With r2SCAN, we obtain for Hf7N7Te3 [#147] a volume of 16.7 Å³/atom.

Calculations on Nb8InSr3O16 [#11] with r2SCAN yield a volume of 14.0 Å³/atom.

With r2SCAN, we obtain for ScH2Br [#187] a volume of 13.6 Å³/atom.

Calculations on Zr3ScMgCN4 [#44] with r2SCAN yield a volume of 11.9 Å³/atom.